First-principles data

| Compound | Symmetry | System | Functional | Remark | Result |
|---|---|---|---|---|---|
| TiAlN$_2$ | I4$_1$/amd, tetragonal | O bound to the Ti vacancy, O next to 1 N and 1 Al, one Al atom moved from its own site to a site of Ti, host N displaced off the lattice sites | r²SCAN+rVV10 on rescaled r²SCAN geometries | not checked against measurements; a site further from the vacancy may bind it more; the lone vacancy reconstructs, with one Al atom moved from its own site to a site of Ti | vacancy trapping energy of interstitial oxygen neglecting zero-point energy (positive when trapping is favorable) -0.02 eV; O–vacancy binding energy (relative to interstitial O, positive for attraction, with r2SCAN ZPE correction) -0.04 eV |
| HfN | Fm$\bar{3}$m, cubic | O bound to the Hf vacancy, O with 3 Hf and 4 N neighbors | PBEsol on rescaled r²SCAN geometries | not checked against measurements; a site further from the vacancy may bind it more | vacancy trapping energy of interstitial oxygen neglecting zero-point energy (positive when trapping is favorable) 0.16 eV; O–vacancy binding energy (relative to interstitial O, positive for attraction, with r2SCAN ZPE correction) 0.18 eV |
| Mo3Al | Pm-3n | O trapped at a vacancy of Mo, O next to 1 Al and 3 Mo | DFT-r2SCAN | not checked against measurements | vacancy trapping energy of interstitial oxygen neglecting zero-point energy (positive when trapping is favorable) 2.18 eV; vacancy trapping energy of interstitial oxygen with zero-point correction (positive when trapping is favorable) 2.22 eV |
| PtAl2 | Fm-3m | O trapped at a vacancy of Pt, O next to 3 Al | RPBE on rescaled r²SCAN geometries | not checked against measurements; a lower, broken-up form of the interstitial isn't counted | vacancy trapping energy of interstitial oxygen neglecting zero-point energy (positive when trapping is favorable) 2.16 eV; O–vacancy binding energy (relative to interstitial O, positive for attraction, with r2SCAN ZPE correction) 2.17 eV |
| Ni$_2$Si | Pnma, orthorhombic | O bound to the Si vacancy, O with 1 Si and 4 Ni neighbors | RPBE on rescaled r²SCAN geometries | not checked against measurements | vacancy trapping energy of interstitial oxygen neglecting zero-point energy (positive when trapping is favorable) 0.65 eV; O–vacancy binding energy (relative to interstitial O, positive for attraction, with r2SCAN ZPE correction) 0.63 eV |
| Mo$_3$Si | Pm$\bar{3}$n, cubic | O bound to the Si vacancy, O neighboring 4 Mo, after a single Mo hop from its own site to one normally held by Si | RPBE on rescaled r²SCAN geometries | not checked against measurements | vacancy trapping energy of interstitial oxygen neglecting zero-point energy (positive when trapping is favorable) 2.18 eV; O–vacancy binding energy (relative to interstitial O, positive for attraction, with r2SCAN ZPE correction) 2.20 eV |
| Au | Fm$\bar{3}$m, cubic | one oxygen atom captured by a single vacancy, O at a site neighboring 3 Au | PBEsol on rescaled r²SCAN geometries | not checked against measurements | vacancy trapping energy of interstitial oxygen neglecting zero-point energy (positive when trapping is favorable) 0.62 eV; O–vacancy binding energy (relative to interstitial O, positive for attraction, with r2SCAN ZPE correction) 0.64 eV |
| W | Pm$\bar{3}$n, cubic | one oxygen atom captured by a single vacancy, energetically most favorable W site, O adjacent to 4 W | RPBE on rescaled r²SCAN geometries | not checked against measurements | vacancy trapping energy of interstitial oxygen neglecting zero-point energy (positive when trapping is favorable) 1.68 eV; O–vacancy binding energy (relative to interstitial O, positive for attraction, with r2SCAN ZPE correction) 1.72 eV |
| Ir | Fm$\bar{3}$m, cubic | one oxygen atom captured by a single vacancy, O at a site neighboring 3 Ir | r²SCAN+rVV10 on rescaled r²SCAN geometries | not checked against measurements | vacancy trapping energy of interstitial oxygen neglecting zero-point energy (positive when trapping is favorable) 2.11 eV; O–vacancy binding energy (relative to interstitial O, positive for attraction, with r2SCAN ZPE correction) 2.14 eV |
| Ag | Fm$\bar{3}$m, cubic | one oxygen atom captured by a single vacancy, O at a site neighboring 4 Ag | DFT-r2SCAN | not checked against measurements | vacancy trapping energy of interstitial oxygen neglecting zero-point energy (positive when trapping is favorable) 0.41 eV; vacancy trapping energy of interstitial oxygen with zero-point correction (positive when trapping is favorable) 0.43 eV |
| Co | Fm-3m | O trapped at a vacancy, ferromagnetic, O next to 5 Co | r²SCAN on rescaled RPBE geometries | not checked against measurements; this functional tends to overestimate metals' moments | vacancy trapping energy of interstitial oxygen neglecting zero-point energy (positive when trapping is favorable) 1.07 eV; vacancy trapping energy of interstitial oxygen (ZPE from RPBE, positive if trapping is favorable) 1.08 eV |
| Ti$_5$Si$_3$ | P6$_3$/mcm, hexagonal | O bound to the Ti vacancy, energetically most favorable Ti site, O adjacent to 5 Ti | RPBE on rescaled r²SCAN geometries | not checked against measurements; includes the vacancy's move to another kind of site; a site further from the vacancy may bind it more | vacancy trapping energy of interstitial oxygen neglecting zero-point energy (positive when trapping is favorable) -0.52 eV; O–vacancy binding energy (relative to interstitial O, positive for attraction, with r2SCAN ZPE correction) -0.52 eV |
| TiB$_2$ | P6/mmm, hexagonal | O bound to the B vacancy, O at a site neighboring 1 B | PBEsol on rescaled r²SCAN geometries | not checked against measurements | vacancy trapping energy of interstitial oxygen neglecting zero-point energy (positive when trapping is favorable) 3.35 eV; O–vacancy binding energy (relative to interstitial O, positive for attraction, with r2SCAN ZPE correction) 3.38 eV |
| V | Im$\bar{3}$m, cubic | one oxygen atom captured by a single vacancy, O at a site neighboring 5 V | r²SCAN+rVV10 on rescaled r²SCAN geometries | not checked against measurements; run without spin, though r2SCAN would give the crystal moments | vacancy trapping energy of interstitial oxygen neglecting zero-point energy (positive when trapping is favorable) 0.38 eV; O–vacancy binding energy (relative to interstitial O, positive for attraction, with r2SCAN ZPE correction) 0.39 eV |
| IrSi | Pnma, orthorhombic | O bound to the Ir vacancy, O with 2 Si and 1 Ir neighbors | PBEsol on rescaled r²SCAN geometries | not checked against measurements | vacancy trapping energy of interstitial oxygen neglecting zero-point energy (positive when trapping is favorable) 2.28 eV; O–vacancy binding energy (relative to interstitial O, positive for attraction, with r2SCAN ZPE correction) 2.30 eV |
| RuSi | Pm-3m | O trapped at a vacancy of Ru, O next to 2 Si and 1 Ru | DFT-r2SCAN | not checked against measurements | vacancy trapping energy of interstitial oxygen neglecting zero-point energy (positive when trapping is favorable) 2.47 eV; vacancy trapping energy of interstitial oxygen with zero-point correction (positive when trapping is favorable) 2.46 eV |
| RhSi | Pnma, orthorhombic | O bound to the Rh vacancy, O at a site neighboring 3 Si | DFT-r2SCAN | not checked against measurements | vacancy trapping energy of interstitial oxygen neglecting zero-point energy (positive when trapping is favorable) 2.93 eV; vacancy trapping energy of interstitial oxygen with zero-point correction (positive when trapping is favorable) 2.93 eV |
| Ni$_2$Al$_3$ | P$\bar{3}$m1, trigonal | O bound to the Al vacancy, lowest in energy of the symmetry-distinct Al sites, O–Al coordination number 3, one Ni atom shifted from Ni site to Al site | RPBE on rescaled r²SCAN geometries | not checked against measurements; includes the vacancy's move to another kind of site | vacancy trapping energy of interstitial oxygen neglecting zero-point energy (positive when trapping is favorable) 0.68 eV; O–vacancy binding energy (relative to interstitial O, positive for attraction, with r2SCAN ZPE correction) 0.68 eV |
| Ti | P6$_3$/mmc, hexagonal | one oxygen atom captured by a single vacancy, O at a site neighboring 5 Ti | DFT-r2SCAN | not checked against measurements; a site further from the vacancy may bind it more | vacancy trapping energy of interstitial oxygen neglecting zero-point energy (positive when trapping is favorable) -0.03 eV; vacancy trapping energy of interstitial oxygen with zero-point correction (positive when trapping is favorable) -0.02 eV |
| WC | P$\bar{6}$m2, hexagonal | O bound to the W vacancy, O coordinated by 5 W and 1 C, host C displaced from the lattice sites | DFT-r2SCAN | not checked against measurements | vacancy trapping energy of interstitial oxygen neglecting zero-point energy (positive when trapping is favorable) 4.29 eV; vacancy trapping energy of interstitial oxygen with zero-point correction (positive when trapping is favorable) 4.34 eV |
| Ni$_3$Si | Pm$\bar{3}$m, cubic | O bound to the Si vacancy, O at a site neighboring 4 Ni | PBEsol on rescaled r²SCAN geometries | not checked against measurements | vacancy trapping energy of interstitial oxygen neglecting zero-point energy (positive when trapping is favorable) 1.58 eV; O–vacancy binding energy (relative to interstitial O, positive for attraction, with r2SCAN ZPE correction) 1.62 eV |
| TaN | P$\bar{6}$2m, hexagonal | O bound to the N vacancy, O at a site neighboring 5 Ta | PBEsol on rescaled r²SCAN geometries | not checked against measurements | vacancy trapping energy of interstitial oxygen neglecting zero-point energy (positive when trapping is favorable) 1.92 eV; O–vacancy binding energy (relative to interstitial O, positive for attraction, with r2SCAN ZPE correction) 1.95 eV |
| Ni | Fm-3m | O trapped at a vacancy, ferromagnetic, O next to 4 Ni | r²SCAN on rescaled RPBE geometries | not checked against measurements; this functional tends to overestimate metals' moments | vacancy trapping energy of interstitial oxygen neglecting zero-point energy (positive when trapping is favorable) 1.49 eV; vacancy trapping energy of interstitial oxygen (ZPE from RPBE, positive if trapping is favorable) 1.51 eV |
| TiN | Fm-3m | O trapped at a vacancy of Ti, O next to 3 Ti and 4 N | r²SCAN+rVV10 on rescaled r²SCAN geometries | not checked against measurements | vacancy trapping energy of interstitial oxygen neglecting zero-point energy (positive when trapping is favorable) 0.84 eV; O–vacancy binding energy (relative to interstitial O, positive for attraction, with r2SCAN ZPE correction) 0.86 eV |
| TiSi$_2$ | Cmcm, orthorhombic | O bound to the Si vacancy, energetically preferred Si site, 1 Si and 2 Ti in the coordination shell of O | r²SCAN+rVV10 on rescaled r²SCAN geometries | not checked against measurements | vacancy trapping energy of interstitial oxygen neglecting zero-point energy (positive when trapping is favorable) 1.21 eV; O–vacancy binding energy (relative to interstitial O, positive for attraction, with r2SCAN ZPE correction) 1.23 eV |
| Al$_3$Sc | Pm$\bar{3}$m, cubic | O bound to the Sc vacancy, O at a site neighboring 3 Al | PBEsol on rescaled r²SCAN geometries | not checked against measurements | vacancy trapping energy of interstitial oxygen neglecting zero-point energy (positive when trapping is favorable) 0.23 eV; O–vacancy binding energy (relative to interstitial O, positive for attraction, with r2SCAN ZPE correction) 0.23 eV |
| Ta | Im-3m | O trapped at a vacancy, O next to 5 Ta | DFT-r2SCAN | not checked against measurements | vacancy trapping energy of interstitial oxygen neglecting zero-point energy (positive when trapping is favorable) 0.88 eV; vacancy trapping energy of interstitial oxygen with zero-point correction (positive when trapping is favorable) 0.88 eV |
| Ru | P6$_3$/mmc, hexagonal | one oxygen atom captured by a single vacancy, O at a site neighboring 3 Ru | RPBE on rescaled r²SCAN geometries | not checked against measurements | vacancy trapping energy of interstitial oxygen neglecting zero-point energy (positive when trapping is favorable) 2.50 eV; O–vacancy binding energy (relative to interstitial O, positive for attraction, with r2SCAN ZPE correction) 2.53 eV |
| Pt | Fm$\bar{3}$m, cubic | one oxygen atom captured by a single vacancy, O at a site neighboring 3 Pt | PBEsol on rescaled r²SCAN geometries | not checked against measurements; run without spin, though r2SCAN would give the crystal moments | vacancy trapping energy of interstitial oxygen neglecting zero-point energy (positive when trapping is favorable) 1.17 eV; O–vacancy binding energy (relative to interstitial O, positive for attraction, with r2SCAN ZPE correction) 1.18 eV |
| Pd$_2$Si | P$\bar{6}$2m, hexagonal | O bound to the Si vacancy, the lowest of the inequivalent Si sites, O next to 1 Si, host Si displaced off the lattice sites | DFT-r2SCAN | not checked against measurements | vacancy trapping energy of interstitial oxygen neglecting zero-point energy (positive when trapping is favorable) 0.62 eV; vacancy trapping energy of interstitial oxygen with zero-point correction (positive when trapping is favorable) 0.63 eV |
| TiAl$_3$ | I4/mmm, tetragonal | O bound to the Ti vacancy, O with 3 Al and 1 Ti neighbors | PBEsol on rescaled r²SCAN geometries | not checked against measurements | vacancy trapping energy of interstitial oxygen neglecting zero-point energy (positive when trapping is favorable) 0.92 eV; O–vacancy binding energy (relative to interstitial O, positive for attraction, with r2SCAN ZPE correction) 0.91 eV |
| ScAl | Pm-3m | O trapped at a vacancy of Sc, O next to 2 Al and 3 Sc | r²SCAN+rVV10 on rescaled r²SCAN geometries | not checked against measurements; a site further from the vacancy may bind it more | vacancy trapping energy of interstitial oxygen neglecting zero-point energy (positive when trapping is favorable) -0.04 eV; O–vacancy binding energy (relative to interstitial O, positive for attraction, with r2SCAN ZPE correction) -0.04 eV |